DFT results

Compound & Space group & System & Theory & V/N [A^3/atom] \\
\hline
C$_7$H$_8$O$_2$Te & #2 & under 4 GPa pressure & rVV10 & 8.9 \\
WRu$_3$ & #44 & -1.5% [001] uniaxial strain & DFT (PBEsol) & 13.8 \\